With RPBE ΔSCF on r²SCAN+rVV10 geometries, we obtain for an N atom (bonded to 2 C and Sn, and to Ni of the surface; one of 2 alike) of intact adsorbed Sn(NMe2)4 on clean (010)-oriented NiSi surface (Pnma convention, b shorter than a and c) (adsorbed at a surface density of 0.44 × 10¹⁴ per cm²) (remark: not checked against measurements; the thin slab distorts; the surface is metastable, as it has a lower form; at best metastable, as a reacted form is lower) a vacuum-referenced N 1s binding-energy shift (using the adsorbate-free surface work function) relative to N bonded to 2 C and Sn in gaseous Sn(NMe2)4 of -1.43 eV.
Calculations on the hydrolytic Si-O bond cleavage in SiH2(SiH3)-OH, representing silicon, by water in water (in neat water with 3 additional explicit waters, associative route) with PBE0-D3(BJ)/SMD//B3LYP-D4 (remark: this method missed its lab check) yield a Gibbs free energy of the reactant complex relative to the separated reactants at 25 °C of 11.0 kJ mol⁻¹, a Gibbs energy of the addition intermediate at 25 °C measured from the isolated reactants of 88.3 kJ mol⁻¹ and a ΔG(separated reactants → product complex) at 25 °C of 9.4 kJ mol⁻¹.
Calculations on Ta at the Hf position (Ta_Hf) in o-hafnia (space group Pca21, No. 29) (charge 0, spin 1/2, about C1 symmetry, nucleus: Hf with 7 O at 2.04 to 2.25 Å, 3.52 Å from the atom with the most spin) with r²SCAN on HSE06 geometries (remark: hardly checked against measurements for such a metal; the electron may be partly the host's own; the isotropic part lacks core polarization) yield an isotropic hyperfine coupling constant of ¹⁷⁷Hf of 10.7 MHz and a ¹⁷⁷Hf anisotropic hyperfine parameter b (A∥ = a + 2b) of -0.32 MHz.
Calculations on an O atom (bonded to 3 Ga at 1.89 to 1.92 Å) (the higher in coupling of 2 such) in amorphous Ga2O3 (undefected host, quenched structure no. 8) with HSE06 on r²SCAN geometries (remark: such values missed their lab check; a learned potential made the glass) yield a ¹⁷O quadrupole coupling C_Q (eQV_zz/h) of 6.29 MHz.